Calculated properties

formula, system, method, remark, "Al 2p XPS peak position in binding energy (EF = 0, calibrated to one measured peak) [eV]"
amorphous Al2O3 between Mo(110) electrodes with 6.2 more O per nm², Al atom (bonded to 4 O at 1.76 to 2.04 Å and 1 N at 1.85 Å; bonded to the added N; 2.6 Å into the amorphous Al2O3 from the electrode's outer plane) at N on O's site (1.0 Å outside the electrode's outer plane) in a stack, r²SCAN ΔSCF, "atoms' shifts narrowly missed their lab check; one small model of the interface; the stack has a lower, rebuilt form; includes a wider rearrangement of the stack; atoms move off their sites; the oxide's binding energies are probably too high", 74.21